{"compound": "Y2Ir4CuP3", "space_group": "P-4m2, no. 115", "system": "C at the P position (4-fold site), 1 in every 12 substituted", "method": "HSE06", "remark": "doubtful: it includes the strain energy of another functional's geometry", "energy of substitution [eV]": 3.0}
{"compound": "Mg2C3", "space_group": "C2/m, no. 12", "system": "B at the C position (5-fold site), 1 in every 36 substituted", "method": "LDA", "remark": "doubtful: it includes the strain energy of another functional's geometry", "energy of substitution [eV]": 1.3}
{"compound": "RuB", "space_group": "P-6m2, no. 187", "system": "Li at the Ru position, 1 in every 18 substituted", "method": "SG4", "remark": "doubtful: it includes the strain energy of another functional's geometry", "energy of substitution [eV]": 2.5}
{"compound": "W2S3Te", "system": "V substituting for W (next to 5 S and 1 Te) in a sheet, 1 in 12", "method": "HSE06", "remark": "doubtful: it includes the strain energy of another functional's geometry", "energy of substitution [eV]": -0.2}
{"compound": "D022 VAl3", "system": "Si at the vanadium position, 1 in every 9 substituted", "method": "rev-vdW-DF2", "remark": "doubtful: it includes the strain energy of another functional's geometry", "energy of substitution [eV]": 3.1}
{"compound": "GeBi2Te4", "space_group": "R-3m, no. 166", "system": "Ca at the Bi position, 1 in every 8 substituted", "method": "r²SCAN", "remark": "doubtful: it includes the strain energy of another functional's geometry", "energy of substitution [eV]": -2.4}
{"compound": "ZrNbNO3", "space_group": "P21", "system": "Hf substituting for Zr, 1 in 4", "method": "r2SCAN+D3(BJ)-ATM", "remark": "doubtful: it includes the strain energy of another functional's geometry", "energy of substitution [eV]": -0.2}
{"compound": "Yb5Cu2Cd", "space_group": "Fmmm, no. 69", "system": "Lu at the Yb position (3-fold site), 1 in every 20 substituted", "method": "AM05", "remark": "doubtful: it includes the strain energy of another functional's geometry", "energy of substitution [eV]": 0.3}